Calculated properties

Calculations on In2GaP3 (P3m1) (on the lattice of In2GaAs3) with DFT-PBEsol yield an elastic stiffness c44 of 30.31 GPa, a Poisson's ratio (Hill) of 0.179, a longitudinal wave speed cL in a polycrystal of 4.542 km s⁻¹, a polycrystalline shear wave velocity of 2.841 km s⁻¹ and a Debye temperature (elastic) of 313.1 K.